## indium adatom on free-standing single-layer 1T-PtS2
r2SCAN+rVV10 + spin-orbit coupling results
remark: such values missed their lab check
trap level E_t − E_v (0/+): 1.38 eV
trap depth E_c − E_t (0/+): 0.64 eV
(+1/0) charge transition level relative to the vacuum level: -5.22 eV

## wurtzite gallium nitride [P6_3mc], complex of an iron substitutional on gallium and an oxygen substitutional on nitrogen, charge-state-specific ground-state geometry
DFT-HSE06 results
remark: not checked against measurements
trap level E_t − E_v (0/+): 1.92 eV
pressure coefficient of the (+1/0) transition level relative to the valence band maximum: 7 meV/GPa
pressure derivative of the (+1/0) level depth below the conduction-band minimum: 31 meV/GPa

## Ga3AlP4 [P-43m], tungsten interstitial, atomically ordered alloy
r2SCAN with HSE06 band edges results
remark: a lower state may be missing; spin-orbit coupling matters here, and is left out; less sure for a partly filled d or f shell; a charge may not be stable; an unsure finite-size correction
trap level E_t − E_v (2+/3+): 0.04 eV
trap depth E_c − E_t (2+/3+): 2.25 eV

## germanium-I, complex of aluminum on a lattice site and nitrogen on a lattice site, spin magnetic moments of 1 and 0 μB in charge states -1 and -2, respectively
DFT-r2SCAN results
remark: one charge is never the lowest (negative U); this method missed its lab check
trap level E_t − E_v (2-/-): 0.36 eV
trap depth E_c − E_t (2-/-): 0.09 eV

## tellurantimony (antimony telluride), silver interstitial
DD-RSH-CAM + a hydrogenic model with r2SCAN's band mass results
remark: an unsure finite-size correction; a lower state may be missing; spin-orbit coupling matters here, and is left out; less sure for a partly filled d or f shell; this method missed its lab check
trap level E_t − E_v (0/+): 0.28 eV
trap depth E_c − E_t (0/+): 0.00 eV

## 4H-SiC [P63mc], interstitial P
DFT-HSE06 results
remark: a lower state may be missing; the guest may have taken a host atom's site; an unsure finite-size correction; the host's gap may be too narrow; this method missed its lab check
trap level E_t − E_v (3+/5+): 0.48 eV
trap depth E_c − E_t (3+/5+): 2.66 eV

## luzonite Ga3AlAs4 [P-43m], Au on Al's site, an ordered alloy
DFT-HSE06 results
remark: not converged with the cell's size; spin-orbit coupling matters here, and is left out; less sure for a partly filled d or f shell; a lower state may be missing
trap level E_t − E_v (-/0): 0.44 eV
trap depth E_c − E_t (-/0): 1.23 eV

## β-silicon nitride, complex of a germanium substitutional on silicon and a phosphorus substitutional on silicon, spin magnetic moments of 0 and 1 μB in charge states +1 and 0, respectively
DD-r2SCAN results
remark: one charge is never the lowest (negative U)
trap level E_t − E_v (0/+): 5.19 eV
trap depth E_c − E_t (0/+): 1.77 eV

## excess Ca atom in non-crystalline Zn2SiO4, cell average, taking the minimum-energy configuration from each cell
r2SCAN+rVV10 on r2SCAN geometries results
remark: not checked against measurements; a learned potential made the glass; charge or spin leaves the guest in some cells; a charge between them is left out, as it didn't stay on the guest
trap level E_t − E_v (0/2+): 2.57 eV

## rock salt magnesium oxide, complex of a boron substitutional on magnesium and a lithium substitutional on magnesium, charge-state-specific ground-state geometry
DD-r2SCAN results
remark: not checked against measurements
trap level E_t − E_v (-/0): 7.45 eV
pressure coefficient of the (0/-1) transition level relative to the valence band maximum: 4 meV/GPa
pressure derivative of the (0/-1) level depth below the conduction-band minimum: 61 meV/GPa

## zinc-blende SiGe [F-43m], C on Si's site next to interstitial H, an ordered alloy, net spin 0 μB at charge +1 and 1 μB at charge 0
DFT-HSE06 results
remark: the same atoms are lower as another defect
trap level E_t − E_v (0/+): 0.17 eV
trap depth E_c − E_t (0/+): 0.92 eV

## alpha-alumina, carbon substitutional on aluminum, spin magnetic moments of 0 and 1 μB in charge states +1 and 0, respectively
HISS results
remark: this method missed its lab check
trap level E_t − E_v (0/+): 5.34 eV
trap depth E_c − E_t (0/+): 4.10 eV